Calculated properties

binary-encounter-Bethe (BEB) theory on Hartree-Fock orbitals with an ωB97M-V threshold run on gaseous FeCl2, name: iron dichloride (remark: not checked against measurements) finished: k_ion (Maxwellian electrons, kBT = 2 eV) = 1.4e-16 m³/s, k_ion (Maxwellian electrons, kBT = 3 eV) = 1.5e-15 m³/s, k_ion (Maxwellian electrons, kBT = 5 eV) = 1.1e-14 m³/s
binary-encounter-Bethe (BEB) theory on G0W0 levels//ωB97X-D3(BJ) run on gaseous n-C4F9, name: nonafluorobutyl radical (remark: not checked against measurements) finished: k_ion (Maxwellian electrons, kBT = 2 eV) = 4.8e-17 m³/s, k_ion (Maxwellian electrons, kBT = 3 eV) = 6.4e-16 m³/s, k_ion (Maxwellian electrons, kBT = 5 eV) = 7.1e-15 m³/s, k_ion (Maxwellian electrons, kBT = 10 eV) = 6e-14 m³/s